DFT results

SeTeZn<sub>2</sub> (space group R3m) / PBEsol / elastic constant C13 33.55 GPa / elastic constant C33 104.4 GPa / elastic constant C44 22.38 GPa / Poisson's ratio (Hill average) 0.302 / longitudinal speed of sound in a polycrystal 4.037 km/s / transverse speed of sound in a polycrystal 2.150 km/s
BLiS<sub>4</sub>Si (space group I-4) / PBEsol / elastic constant C13 42.24 GPa / elastic constant C33 66.57 GPa / elastic constant C44 37.53 GPa / Poisson's ratio (Hill average) 0.280 / longitudinal speed of sound in a polycrystal 5.962 km/s / transverse speed of sound in a polycrystal 3.298 km/s
PbTaAsO6 (space group P312) / PBE / elastic constant C13 53.93 GPa / elastic constant C33 108.3 GPa / elastic constant C44 34.87 GPa / Poisson's ratio (Hill average) 0.316 / longitudinal speed of sound in a polycrystal 4.675 km/s / transverse speed of sound in a polycrystal 2.427 km/s
D022 tantalum trialuminide / PBE / elastic constant C13 56.39 GPa / elastic constant C33 276.0 GPa / elastic constant C44 103.1 GPa / Poisson's ratio (Hill average) 0.190 / longitudinal speed of sound in a polycrystal 6.300 km/s / transverse speed of sound in a polycrystal 3.899 km/s
Mg<sub>3</sub>O<sub>5</sub>Zn<sub>2</sub> (space group R-3m) / PBEsol / elastic constant C13 90.66 GPa / elastic constant C33 323.7 GPa / elastic constant C44 75.38 GPa
HgS<sub>2</sub>Zn (space group P3m1) / PBE / elastic constant C13 38.61 GPa / elastic constant C33 115.1 GPa / elastic constant C44 19.28 GPa / Poisson's ratio (Hill average) 0.332 / longitudinal speed of sound in a polycrystal 3.833 km/s / transverse speed of sound in a polycrystal 1.922 km/s
WC-type molybdenum mononitride (space group P-6m2) / PBE / elastic constant C13 218.9 GPa / elastic constant C33 720.9 GPa / elastic constant C44 114.1 GPa / Poisson's ratio (Hill average) 0.293 / longitudinal speed of sound in a polycrystal 7.976 km/s / transverse speed of sound in a polycrystal 4.311 km/s
Ge<sub>2</sub>SbScSe<sub>5</sub> (space group P3m1) / LDA / elastic constant C13 30.78 GPa / elastic constant C33 82.36 GPa / elastic constant C44 34.12 GPa / Poisson's ratio (Hill average) 0.239
α-molybdenum diboride / r2SCAN / elastic constant C13 237.2 GPa / elastic constant C33 393.4 GPa / elastic constant C44 156.1 GPa / Poisson's ratio (Hill average) 0.271 / longitudinal speed of sound in a polycrystal 8.516 km/s / transverse speed of sound in a polycrystal 4.771 km/s
CGePb<sub>2</sub> (space group R3m) / PBE / elastic constant C13 29.56 GPa / elastic constant C33 87.62 GPa / elastic constant C44 19.65 GPa / Poisson's ratio (Hill average) 0.310 / longitudinal speed of sound in a polycrystal 3.097 km/s / transverse speed of sound in a polycrystal 1.624 km/s
GeHfZn<sub>2</sub> (space group P4/mmm) / r2SCAN / elastic constant C13 75.48 GPa / elastic constant C33 161.8 GPa / elastic constant C44 62.11 GPa / Poisson's ratio (Hill average) 0.278 / longitudinal speed of sound in a polycrystal 4.444 km/s / transverse speed of sound in a polycrystal 2.463 km/s
CuS<sub>2</sub>Zn (space group P3m1) / PBE / elastic constant C13 47.18 GPa / elastic constant C33 123.9 GPa / elastic constant C44 17.83 GPa
CuFPSn (space group P4/mmm) / PBE / elastic constant C13 34.92 GPa / elastic constant C33 289.6 GPa / elastic constant C44 20.35 GPa / Poisson's ratio (Hill average) 0.275 / longitudinal speed of sound in a polycrystal 4.586 km/s / transverse speed of sound in a polycrystal 2.556 km/s
NbSSe (space group R3m), on the lattice of MoSSe / optB88-vdW / elastic constant C13 17.54 GPa / elastic constant C33 59.90 GPa / elastic constant C44 6.23 GPa / Poisson's ratio (Hill average) 0.321
CHfNNb (space group P4/mmm) / PBEsol / elastic constant C13 105.7 GPa / elastic constant C33 732.0 GPa / elastic constant C44 164.3 GPa / Poisson's ratio (Hill average) 0.227 / longitudinal speed of sound in a polycrystal 7.152 km/s / transverse speed of sound in a polycrystal 4.250 km/s
Al2AsSb (space group R3m) / LDA / elastic constant C13 34.61 GPa / elastic constant C33 125.1 GPa / elastic constant C44 29.92 GPa
InGa3Se4 (space group P3m1) / PBE+D3(BJ) / elastic constant C13 11.63 GPa / elastic constant C33 36.35 GPa / elastic constant C44 10.78 GPa / Poisson's ratio (Hill average) 0.245
HfS<sub>8</sub>Sn<sub>2</sub>Zr (space group P3m1) / PBE+D3(BJ) / elastic constant C13 10.42 GPa / elastic constant C33 36.32 GPa / elastic constant C44 8.46 GPa / Poisson's ratio (Hill average) 0.244
BiSbSe2Te (space group R3m) / PBE+D3(BJ) / elastic constant C13 26.33 GPa / elastic constant C33 47.82 GPa / elastic constant C44 33.17 GPa / Poisson's ratio (Hill average) 0.243
NWZr (space group P3m1) / PBE / elastic constant C13 167.7 GPa / elastic constant C33 414.0 GPa / elastic constant C44 104.7 GPa / Drude plasma energy (mean over directions) 4.865 eV / Drude plasma energy (in the basal plane) 4.680 eV / Drude plasma energy (along c) 5.215 eV
Na3Cl2I (space group P-6m2) / LDA / elastic constant C13 14.43 GPa / elastic constant C33 57.28 GPa / elastic constant C44 5.12 GPa
tantalum monophosphide (space group P-6m2) / PBEsol / elastic constant C13 170.5 GPa / elastic constant C33 447.6 GPa / elastic constant C44 215.4 GPa / Poisson's ratio (Hill average) 0.244 / longitudinal speed of sound in a polycrystal 5.893 km/s / transverse speed of sound in a polycrystal 3.428 km/s
Al<sub>2</sub>SSe (space group P-6m2) / LDA / elastic constant C13 11.36 GPa / elastic constant C33 35.22 GPa / elastic constant C44 8.63 GPa
Ca<sub>3</sub>O<sub>4</sub>Zn (space group P-6m2) / PBE / elastic constant C13 56.92 GPa / elastic constant C33 182.0 GPa / elastic constant C44 59.26 GPa / Poisson's ratio (Hill average) 0.349